DFT results

Task: estimate the harmonic transition-state theory on RPBE//rev-vdW-DF2 result for *HCOOH → *COOH + *H on CO*-precovered Ir(111), 7.8 CO* nm⁻² (supercell area of 1.03 nm²) (remark: the layer rearranges into a higher form than its reference, and a lower one may exist; the saddle is mainly another motion than the bond's breaking).
Answer: log10 of the reverse reaction rate per site in s⁻¹ at unit coverages and 300 °C 3.9